Computed values

Co2NiAl3 (space group C2/m) was studied in HISS+SOC, where its volume equals 11.5 Å³/atom.
Within hybrid DFT (HSE06), Ti3GaC (space group Pm-3m) (remark: without LO-TO splitting) is found to have a highest zone-center phonon frequency of 727 cm-1.
LaF2Cl (space group R-3m) was studied in rVV10, where its volume equals 19.0 Å³/atom.
VNb2C2 (space group R-3m) was studied in DFT (r2SCAN), where its formation energy equals -0.60 eV/atom.
TaPd (space group P4/nmm) was studied in PET-OMat-S (machine-learned potential) (remark: without LO-TO splitting), where its highest zone-center phonon frequency equals 193 cm-1.
Within SCAN+rVV10, AuH4WNS4 (space group I-4) is found to have a hole mass (harmonic mean over directions) of 2.214 m_e.
Within PET-OMat-S (machine-learned potential), Sr2Au2PAs (space group P-6m2) is found to have a lowest optical phonon at the zone centre (negative if imaginary) of 50.44 cm⁻¹.
Within hybrid DFT (HSE06), WOBr3 (space group C2/m) (+1% uniaxial strain parallel to [100]) is found to have a density of states within about 0.2 eV of the Fermi level of 0.459 states/eV per atom.